First-principles data

When the etch step (*Si)2(*SiCl)SiCl + Br2(g) → (*Si)2SiBrCl + *SiBrCl (Br2 breaking the Si-Si dimer bond) on Si(100)-(2×1), with one Cl on each dimer atom (1.18 nm² cell) is calculated with r2SCAN+rVV10 (remark: a ligand bridges two atoms, which the equation doesn't show), the ZPE correction to ΔE_rxn (product relative to separated reactants) is 0.02 eV.

When a substitutional C impurity at the Si site complexed with a substitutional Ga impurity at the Si site in α-quartz SiO₂ (space group P3₂21, No. 154) (0 charge state, S = 1/2, symmetry close to C1) is calculated with r2SCAN on HSE06 geometries, the summed spin population Σρ(C) is 0.00 electrons, the summed spin population Σρ(Ga) is 0.00 electrons, the summed spin population Σρ(O) is 1.01 electrons and the summed spin population Σρ(Si) is -0.01 electrons.

We ran r2SCAN+rVV10 on a freestanding HfO₂ membrane with (112) faces and 16 cation layers, derived from the tetragonal P42/nmc polymorph (Miller indices referred to a 3.6 × 3.6 × 5.2 Å cell, clean surface, symmetry-constrained) (remark: not checked against measurements; keeps its phase only while its symmetry is held; the k-mesh can miss a band edge) and found that its ionisation energy I (mean of top and bottom faces) is 5.61 eV, its mean electron affinity of the two faces is 1.46 eV and its computed electronic band gap (counting any surface states) is 4.15 eV.

We ran r2SCAN+rVV10 on wurtzite AlN co-doped with Ga (12.5% of cation sites) and La (12.5% of cation sites) (zero pressure, one Al₃₆Ga₆La₆N₄₈ SQS) and found that its mean Born effective charge of N, ⊥ c is -2.76 e and its Z*_33(N), mean, with axis 3 along c is -2.89 e.

We ran HSE06 on r2SCAN geometries on an O atom (bonded to 1 Ga and 2 Zn; 3.46 Å from the defect) at interstitial H (charge -1; as a hydroxyl; nearest metals Zn at 2.5 Å, Ga at 2.6 Å, Ga at 2.6 Å, Zn at 2.7 Å and In at 3.0 Å) in amorphous InGaZnO4 (remark: such values missed their lab check; a learned potential made the glass; it may ionize in a larger cell; metals trap two of the electrons, and in HSE06 such forms are almost never as stable as charge +1; includes a lasting rearrangement of the glass; the sign means little, as η is near 1) and found that its oxygen-17 quadrupolar coupling C_Q is -2.86 MHz.

We ran r2SCAN+rVV10//rev-vdW-DF2 on cyclopentadienyl adsorbates on the Ni/Si-terminated NiSi(111) surface (simulation cell of 1.54 nm² in the surface plane) (remark: not checked against measurements) and found that its average formation energy per adsorbed species at 0.6 per square nanometre, relative to CH₄ and H₂ in the gas phase is 4.70 eV, its average formation energy per adsorbed species at 1.3 per square nanometre, relative to CH₄ and H₂ in the gas phase is 4.75 eV, its average formation energy per adsorbed species at 1.9 per square nanometre, relative to CH₄ and H₂ in the gas phase is 4.80 eV and its average formation energy per adsorbed species at 2.6 per square nanometre, relative to CH₄ and H₂ in the gas phase is 4.84 eV.

We ran rev-vdW-DF2 on NHN adsorbed on Ir(211) and found that its net adsorbate charge (Bader partitioning of the electron density) is -0.39 e, its work function change upon adsorption at one adsorbate per 1.09 nm² is -0.37 eV and its upper end of the adsorbate's harmonic vibrational spectrum is 3281 cm⁻¹.

When a vacancy of O in HfSiO4 (space group I41/amd) (charge -3, spin 1/2, about Cs symmetry, nucleus: Hf with 6 O at 2.20 to 2.74 Å, 1 Si at 2.53 Å and 1 Hf at 3.06 Å, with the most spin) is calculated with r2SCAN on HSE06 geometries (remark: hardly checked against measurements for such a metal; the state is in doubt; the orbital term is left out, and may be large; the isotropic part lacks core polarization), the isotropic hyperfine coupling constant of ¹⁷⁷Hf is -35.8 MHz and the ¹⁷⁷Hf anisotropic hyperfine parameter b (A∥ = a + 2b) is 9.07 MHz.